Calculated properties

the aqueous equilibrium [Au(H2O)4]³⁺ + C6H5N3 ⇌ [Au(C6H5N3)(H2O)3]³⁺ + H2O, ligand, in any protonation state: benzotriazole | LC-ωPBE-D3(BJ)/SMD//B3LYP-D4 with no outer waters (remark: the same calculation in ωB97M-V/SMD missed its lab check; the method's mean absolute error on like measurements is 8.8 log units) | log K for binding at 25 °C 14.1
[Cu(H$_2$O)$_6$]²⁺ + C$_4$H$_4$NO$_2$⁻ = [Cu(C$_4$H$_4$NO$_2$)(H$_2$O)$_4$]⁺ + 2 H$_2$O (aqueous), ligand, in any protonation state: succinimidate | ωB97M-V/C-PCM//B3LYP-D4 with no outer waters (remark: the same calculation in ωB97M-V/SMD missed its lab check) | log K for binding at 25 °C 17.9
formation of [Fe(C$_6$H$_5$N$_3$)(OH)(H$_2$O)$_4$]²⁺ from [Fe(H$_2$O)$_6$]³⁺ and C$_6$H$_4$N$_3$⁻ in aqueous solution with release of H$_2$O, ligand, in any protonation state: benzotriazole | ωB97M-V/SMD//B3LYP-D4 with 12 explicit outer waters (remark: this method missed its lab check; the method's mean absolute error on like measurements is 1.8 log units; a structure keeps a stray imaginary mode) | log K for binding at 25 °C 6.9 | ΔG° of reaction at 25 °C -39.1 kJ mol⁻¹
reaction of [Ru(H$_2$O)$_6$]²⁺ with C$_2$H$_8$N$_2$ in water to give [Ru(C$_2$H$_8$N$_2$)(H$_2$O)$_4$]²⁺ and 2 H$_2$O, ligand, in any protonation state: ethylenediamine | ωB97M-V/SMD//B3LYP-D4 with 12 explicit outer waters (remark: this method missed its lab check; the method's mean absolute error on like measurements is 1.8 log units; a structure keeps a stray imaginary mode) | log K for binding at 25 °C 18.8 | ΔG° of reaction at 25 °C -107.5 kJ mol⁻¹
complexation equilibrium [Cu(H$_2$O)$_6$]²⁺ + C$_7$H$_4$O$_3$²⁻ ⇌ [Cu(C$_7$H$_4$O$_3$)(H$_2$O)$_4$] + 2 H$_2$O in water, ligand, in any protonation state: salicylate | PBE0-D3(BJ)/SMD//B3LYP-D4 with no outer waters (remark: the same calculation in ωB97M-V/SMD missed its lab check; the method's mean absolute error on like measurements is 8.8 log units) | log K for binding at 25 °C 26.6
complexation equilibrium [Sr(H$_2$O)$_9$]²⁺ + C$_4$H$_4$O$_6$²⁻ ⇌ [Sr(C$_4$H$_4$O$_6$)(H$_2$O)$_7$] + 2 H$_2$O in water, ligand, in any protonation state: L-tartrate | PBE0-D3(BJ)/SMD//B3LYP-D4 with no outer waters (remark: the same calculation in ωB97M-V/SMD missed its lab check; the method's mean absolute error on like measurements is 8.8 log units) | log K for binding at 25 °C 3.1
aqueous complex formation ([Mn(H$_2$O)$_6$]^2+ + H$_3$SiO$_4$^- = [Mn(H$_3$SiO$_4$)(H$_2$O)$_5$]^+ + H$_2$O), ligand, in any protonation state: silicate | r²SCAN-D4/SMD//B3LYP-D4 with 12 explicit outer waters (remark: the same calculation in ωB97M-V/SMD missed its lab check; the method's mean absolute error on like measurements is 1.9 log units) | log K for binding at 25 °C 1.6
aqueous-phase ligand exchange equilibrium [Fe(H$_2$O)$_6$]³⁺ + C$_2$H$_4$N$_4$ ⇄ [Fe(C$_2$H$_5$N$_4$)(OH)(H$_2$O)$_4$]³⁺ + H$_2$O, ligand, in any protonation state: 3-amino-1,2,4-triazole | ωB97M-V/C-PCM//B3LYP-D4 with no outer waters (remark: the same calculation in ωB97M-V/SMD missed its lab check) | log K for binding at 25 °C 12.3
[Cu(H$_2$O)$_6$]²⁺ + C$_3$H$_3$N$_2$⁻ = [Cu(C$_3$H$_4$N$_2$)(OH)(H$_2$O)$_3$]⁺ + 2 H$_2$O (aqueous), ligand, in any protonation state: pyrazole | LC-ωPBE-D3(BJ)/SMD//B3LYP-D4 with no outer waters (remark: the same calculation in ωB97M-V/SMD missed its lab check; the method's mean absolute error on like measurements is 8.8 log units) | log K for binding at 25 °C 22.3
the aqueous equilibrium [Fe(NH3)2(H2O)4]²⁺ + NH3 ⇌ [Fe(NH3)3(H2O)3]²⁺ + H2O | PBE0-D3(BJ)/SMD//B3LYP-D4 with 12 explicit outer waters (remark: the same calculation in ωB97M-V/SMD missed its lab check; the method's mean absolute error on like measurements is 2.2 log units) | log K for binding at 25 °C 3.5
[Ru(H$_2$O)$_6$]²⁺(aq) + C$_2$H$_3$N$_3$(aq) ⇌ [Ru(C$_2$H$_3$N$_3$)(H$_2$O)$_5$]²⁺(aq) + H$_2$O, ligand, in any protonation state: 1,2,4-triazole | ωB97M-V/C-PCM//B3LYP-D4 with no outer waters (remark: the same calculation in ωB97M-V/SMD missed its lab check) | log K for binding at 25 °C 9.0
formation of [NiCl$_3$(H$_2$O)$_3$]⁻ from [NiCl$_2$(H$_2$O)$_4$] and Cl⁻ in water with release of H$_2$O | r²SCAN-D4/SMD//B3LYP-D4 with no outer waters (remark: the same calculation in ωB97M-V/SMD missed its lab check; the method's mean absolute error on like measurements is 8.8 log units) | log K for binding at 25 °C 3.6